Simulation summary

Cu5 Ti1 (Cmmm) | BEEF-vdW | electronic density of states near the Fermi level (within about 0.2 eV) 0.827 states/eV per atom